Calculated properties

At the RPBE//r2SCAN+rVV10 level, the etch step (*N)3Si(NH2) + HF(g) + H2O(g) → (*N)2SiF(NH2) + *NH + H2O(g) (HF breaking the Si-N back bond, with H2O as the proton's relay) on NH2/NH-terminated a-Si3N4 (4.3 NH2 nm⁻², 4.3 NH nm⁻²) (at the Si that starts bonded to N at 1.73, N at 1.73, N at 1.79 and N at 1.79 Å, whose 1.79 Å bond breaks, 1.16 nm² cell) (remark: r2SCAN+rVV10 missed its lab check on barriers; a higher saddle may lie on the way; a lower path may exist; its edge-sharing tetrahedra may be unusually reactive; one patch of a glass that a learned potential made; one site of one small amorphous model; the product has a lower form; the surface is metastable, as it has a lower form) shows a reverse barrier height measured from the adsorbed product state of 0.36 eV.

According to r2SCAN+rVV10, Si_2O≡Si dangling bond near the Si(001)/SiO2 interface (1.2 Å into the Si from interface 1, total charge 0, reaction: Si• + NH3 → Si-NH2 + H) (remark: one path at one site in one model; the bonds that change differ from those named; the released atom ends up bonded, not free; only one step of a longer route, starting from an intermediate; the products have a lower arrangement; not checked against measurements) has a back-reaction barrier, Eb,rev of 0.37 eV.

At the RPBE level, a germanium dangling bond with two Si back-bonds and one Ge back-bond near the SiO2/Si0.75Ge0.25(001) interface, Si0.75Ge0.25 relaxed (0.9 Å into the Si0.75Ge0.25 from interface 1, total charge 0, reaction: Ge• + HF → Ge-F + H) (remark: one path at one site in one model; the released atom ends up bonded, not free; the products have a lower arrangement; not checked against measurements) shows a back-reaction barrier, Eb,rev of 0.73 eV and a total-energy change from initial to final state of 0.51 eV.

According to r2SCAN+rVV10, the reaction Sn-O-H* + SiH3(NiPr2) → Sn-O-SiH3* + HNiPr2 (next cycle's ligand exchange; following O-H* + SnCl4 → O-SnCl3* + HCl and then O-SnCl3* + H2O → O-SnCl2(OH)* + HCl and then O-SnCl2(OH)* + H2O → O-SnCl(OH)2* + HCl and then O-SnCl(OH)2* + H2O → O-Sn(OH)3* + HCl; the grafted Sn is bonded to one O and one OH of the surface) on α-cristobalite SiO2(101) with 4.9 single silanols per nm² (1.63 nm² cell) (remark: this method missed its lab check on barriers; a barrierless path may exist; other bonds change too; the starting surface has a lower form) has an Ea,rev (from adsorbed products) of 1.35 eV and an overall barrier for reaction and desorption, taken as the largest uphill energy difference from any earlier to any later state of 0.87 eV.

According to RPBE//r2SCAN+rVV10, the reaction O-Ga(NMe2)2* + H2O → O-Ga(NMe2)(OH)* + HNMe2 (co-reactant's ligand exchange; following O-H* + Ga(NMe2)3 → O-Ga(NMe2)2* + HNMe2; the grafted Ga is bonded to one O and one OH of the surface) on hydroxylated rutile SnO2(110) at terminal and bridging OH coverages of 4.7 and 4.7 per nm² (1.29 nm² cell) (remark: r2SCAN+rVV10 missed its lab check on barriers; a barrierless path may exist; sensitive to the slab's thickness; the reference surface relaxed to a lower form; the starting surface has a lower form; the surface rearranged as it relaxed) has an activation energy of the reverse reaction starting from the adsorbed products of 0.97 eV.

At the HSE06-D3(BJ)//r2SCAN+rVV10 level, the etch step *TiCl + HF(g) → *TiCl-F + H (on 1 O) (HF splitting its H-F bond) on chlorinated rutile TiO2(110) (2.6 terminal Cl/nm², 2.6 bridging Cl/nm²) (1.15 nm² cell) (remark: not checked against measurements; a barrierless path may exist; a higher saddle may lie on the way; includes the strain of a crowded layer; other bonds change too; sensitive to the slab's thickness; the product isn't quite the equation's; the saddle covers only a later part of the step; the saddle covers only part of the step; the saddle may be that of another motion) shows a transition-state energy relative to the final state, ETS − EFS of 0.59 eV.

According to r2SCAN+rVV10, the etch step (*Si)SiCl3 + *Ge-Cl → *Si-*Ge + SiCl4(g), where the two that stay were already bonded before the step (SiCl4 leaving, with a neighbour's Cl; once the site has reacted with 2 Cl2) on Cl-terminated Si0.5Ge0.5(100)-(2×1) with one Cl per dimer atom (at the Si that starts bonded to Cl at 2.05, Cl at 2.05, Cl at 2.06 and Si at 2.46 Å, whose 2.46 Å bond breaks, 1.22 nm² cell) (remark: this method missed its lab check on barriers; includes the strain of a crowded layer; may include the relief of strain in an etched pit; one random arrangement of the alloy) has a reverse barrier height measured from the adsorbed product state of 1.35 eV.

According to r2SCAN+rVV10, the reaction CH3* + H* → CH4(g) (recombinative desorption) at two bonded surface atoms (In-CH3 and N-H) on otherwise clean InN(11-20) (1.40 nm² cell) (remark: this method missed its lab check on barriers; a higher saddle may lie on the way; the saddle covers only a later part of the step; the saddle covers only part of the step; the surface rearranged as it relaxed) has an activation energy of the reverse reaction starting from the adsorbed products of 0.89 eV.

According to HISS, an O vacancy near the interface of HfO2/SiO2 on Si0.75Ge0.25(001) strained to Si (0.3 Å into the Si0.75Ge0.25 from interface 1, the upper (001) face of Si0.75Ge0.25 against SiO2, total charge 0, reaction: Si-Si + H2S → Si-SH + H-Si) (remark: one path at one site in one model; an end point may not be fully relaxed; more than one step, with one saddle converged; the path dips below its end; not checked against measurements) has a back-reaction barrier, Eb,rev of 0.71 eV.

According to HSE06 hybrid DFT, near-interface N vacancy in Al2O3/Al0.25Ga0.75N(0001) (6.1 Å into the Al0.25Ga0.75N from interface 2, the N face, (000-1), of Al0.25Ga0.75N against Al2O3, total charge +1, reaction: the N vacancy + H2 → 2 H on its cations) (remark: one path at one site in one model; the H2 is bound to the site; more than one step, with one saddle converged; not checked against measurements) has a back-reaction barrier, Eb,rev of 1.83 eV.

At the r2SCAN+rVV10 level, the reaction SbH3(g) → SbH2* + H* (dissociative adsorption; SbH2 goes to the Sn atom and H to the Ge atom) at the two atoms of one dimer (bare Ge and bare Sn) on otherwise hydrogen-covered germanium (001)-(2×1) surface (2.56 nm² cell) (remark: this method missed its lab check on barriers; one fragment hasn't reached its own site; other bonds change too) shows a reverse barrier height Eb,rev of 1.26 eV.

According to HISS, a C dangling bond (backed by three Si, a C adatom over a second-layer C) near the interface of nitrided SiO2 on the polar faces of 4H-SiC (0.5 Å into the amorphous SiO2 from interface 1, the Si face, (0001), of 4H-SiC against nitrided SiO2, total charge +1, reaction: C-H → bare C + H in a nearby bond) (remark: one path at one site in one model; a route with other bond changes is lower; the bonds that change differ from those named; an end point may not be fully relaxed; more than one step, with one saddle converged; the path dips below its end; the same calculation in HSE06 missed its lab check) has a back-reaction barrier, Eb,rev of 0.58 eV.

According to r2SCAN meta-GGA, the Si dangling bond with one Ge, one O and one Si neighbour near the interface of HfO2/SiO2 on (001)-oriented Si0.5Ge0.5 strained to Si (0.4 Å into the Si0.5Ge0.5 from interface 4, the lower (001) face of Si0.5Ge0.5 against SiO2, total charge 0, reaction: Si-H + H2O → Si-OH + H2) (remark: one path at one site in one model; the products have a lower arrangement; not checked against measurements) has a back-reaction barrier, Eb,rev of 1.43 eV and a total-energy change from initial to final state of 0.95 eV.

According to RPBE//r2SCAN+rVV10, the reaction CH2* → CH* + H* (decomposition of an adsorbed fragment; the group's H moves to a surface Ge atom that is bonded to its site) bridging neighbouring atoms of two dimers in one row (Ge and Ge) on otherwise clean germanium (001)-(2×1) surface (2.56 nm² cell) (remark: r2SCAN+rVV10 missed its lab check on barriers; other bonds change too; the surface rearranged as it relaxed) has a reverse barrier height Eb,rev of 2.04 eV.

According to HSE06 hybrid DFT, Si_2O≡Si dangling bond near the Si(001)/HfSiO4 interface (0.7 Å into the Si from interface 1, the upper (001) face of Si against HfSiO4, total charge 0, reaction: among the atoms of Si• + HCl, a step that breaks O-Hf and O-H and forms Si-H and Si-Cl) (remark: one path at one site in one model; a more direct path may be much lower; not checked against measurements) has a back-reaction barrier, Eb,rev of 1.27 eV.

At the HISS level, an O vacancy near the interface of orthorhombic HfO2(100) on amorphous SiO2 (5.0 Å into the amorphous SiO2 from interface 1, total charge +1, reaction: Si-H-Si → Si-Si + H on a nearby anion) (remark: one path at one site in one model; the end differs between HSE06 and r2SCAN; not checked against measurements) shows a back-reaction barrier, Eb,rev of 0.61 eV and a total-energy change from initial to final state of 1.05 eV.

At the HSE06-D3(BJ)//r2SCAN+rVV10 with a CCSD(T) cluster correction level, the etch step (*Si)3SiBr + Cl(g) → Si-Cl-Si, with the radical bridging the two atoms whose bond has parted (Cl• breaking the Si-Si back bond) on Si(111), with one Br on each top Si atom (1.15 nm² cell) (remark: this method missed its lab check on barriers; a higher saddle may lie on the way; a lower path may exist; any barrier to the etchant's arrival is left out; semilocal DFT tends to lower or remove radicals' barriers; the saddle covers only a later part of the step; the saddle covers only part of the step) shows a reverse barrier from an intermediate of 0.23 eV.

According to RPBE//r2SCAN+rVV10, the etch step *WOCl3 + *Cl → WOCl4(g) (the W is an adatom, and takes Cl from the terrace) on W(110) whose terrace holds 5.3 Cl atoms per nm² (1.13 nm² cell) (remark: not checked against measurements) has an Ea,rev (from the adsorbed products) of 0.06 eV.

At the r2SCAN+rVV10 level, a regular Si-O bond near the interface of HfO2 on Si(001) (0.1 Å into the Si from interface 2, the lower (001) face of Si against HfO2, total charge 0, reaction: Si-O + H2 → Si-H + H-O) (remark: one path at one site in one model; the products have a lower arrangement; not checked against measurements) shows a back-reaction barrier, Eb,rev of 0.65 eV and a total-energy change from initial to final state of 1.63 eV.

At the RPBE//r2SCAN+rVV10 level, the reaction PH3(g) → PH2* + H* (dissociative adsorption; PH2 goes to the Al rest atom and H to the Al adatom) at an adatom and the nearest rest atom (bare Al and bare Al) on clean AlN(0001)-2×2 with Al adatoms (1.00 nm² cell) (remark: r2SCAN+rVV10 missed its lab check on barriers; a lower path may exist; one fragment hasn't reached its own site; other bonds change too) shows an energy barrier in the reverse direction of 1.34 eV.

At the HSE06-D3(BJ)//r2SCAN+rVV10 level, the reaction O-AlMe(OiPr)* + O3 → O-Al(OiPr)(OOOMe)* (oxidant's insertion; following O-H* + AlMe2(OiPr) → O-AlMe(OiPr)* + CH4; the grafted Al is bonded to one O and one OH of the surface) on α-Al2O3(0001), hydroxylated, 15.3 bridging OH groups/nm² (1.37 nm² cell) (remark: not checked against measurements; a barrierless path may exist; a higher saddle may lie on the way; a lower path may exist; one determinant describes ozone poorly; the saddle covers only a later part of the step; the saddle covers only part of the step; the saddle may be that of another motion) shows a reverse barrier height Eb,rev of 2.39 eV.

According to r2SCAN meta-GGA, the •Ga≡N3 defect near the interface of SiO2 on polar-face GaN (0.7 Å into the GaN from interface 1, the Ga face, (0001), of GaN against SiO2, total charge 0, reaction: among the atoms of Ga-F + H2O, a step that breaks Ga-O, Ga-F and O-H and forms Ga-O, Ga-O and F-H) (remark: one path at one site in one model; a more direct path may be much lower; an end point may not be fully relaxed; may include a change elsewhere in the stack; the path dips below its end; not checked against measurements) has a back-reaction barrier, Eb,rev of 0.07 eV.

At the HISS level, the arsenic dangling bond with two Ga and one In back-bond neighbors near the interface between Al2O3 and In0.5Ga0.5As(110) (1.1 Å into the In0.5Ga0.5As from interface 2, the lower (110) face of In0.5Ga0.5As against Al2O3, total charge 0, reaction: As-H → bare As + H on a nearby anion) (remark: one path at one site in one model; an end point may not be fully relaxed; the climb out of an intermediate well exceeds this barrier; more than one step, with one saddle converged; not checked against measurements) shows a back-reaction barrier, Eb,rev of 0.94 eV.

At the RPBE//r2SCAN+rVV10 level, the etch step *NH2 + *NH → *N + NH3(g) (NH3 forming from NH2 and a neighbouring NH; once the site has reacted with 3 HF) on clean TiN(100) (1.16 nm² cell) (remark: not checked against measurements; a higher saddle may lie on the way; its electronic state is in doubt; the initial surface may have a lower form; the reference surface relaxed to a lower form; the saddle covers only a later part of the step; the saddle covers only part of the step) shows an Ea,rev (from the adsorbed products) of 1.59 eV.

At the RPBE//r2SCAN+rVV10 level, the reaction C (second layer) + Si (top layer) → C (top layer) + Si (second layer) (direct exchange between the top two layers; the two bonded atoms swap places directly, with no adatom or vacancy to help) on Cl-terminated Si(001)-(2×1) under −1.5% in-plane strain (2.29 nm² cell) (remark: not checked against measurements) shows a backward barrier, largest climb from a minimum to a saddle of 2.07 eV.

According to HSE06 hybrid DFT, the •Ga≡N3 defect near the interface of Si3N4 on polar-face Al0.25Ga0.75N (0.6 Å into the Al0.25Ga0.75N from interface 1, the metal face, (0001), of Al0.25Ga0.75N against Si3N4, total charge 0, reaction: Ga-H → bare Ga + H on a nearby anion) (remark: one path at one site in one model; a route with other bond changes is lower; the products have a lower arrangement; not checked against measurements) has a back-reaction barrier, Eb,rev of 0.94 eV.

According to RPBE, Ge_2O≡Ge dangling bond near the Ge(001)/HfO2 interface (0.4 Å into the Ge from interface 2, the lower (001) face of Ge against HfO2, total charge 0, reaction: Ge-H + H′2 → Ge-H′ + HH′) (remark: one path at one site in one model; an end point may not be fully relaxed; more than one step, with one saddle converged; not checked against measurements) has a back-reaction barrier, Eb,rev of 0.51 eV.

According to HISS, an undercoordinated In with one dangling bond, two bonds to P and one to O near the interface of Al2O3-capped, In-terminated InP(001) (0.4 Å into the InP from interface 2, the lower cation-terminated (001) face of InP against Al2O3, total charge +1, reaction: In-H → bare In + H in a nearby bond) (remark: one path at one site in one model; the atom ends bonded to another, not bare; the bonds that change differ from those named; the products have a lower arrangement; not checked against measurements) has a back-reaction barrier, Eb,rev of 0.80 eV.

According to HSE06-D3(BJ)//r2SCAN+rVV10, the ligand transfer F* + Hacac → acac* + HF, which hands acac to a top Li atom (originally bonded to 5 F) on (100) LiF (1.18 nm² cell) (remark: r2SCAN+rVV10 missed its lab check on barriers; a higher saddle may lie on the way; a lower path may exist; other bonds change too; the barrier may be largely the molecule's release from another site; the saddle may be that of another motion) has an Ea,rev (from the adsorbed products) of 0.30 eV.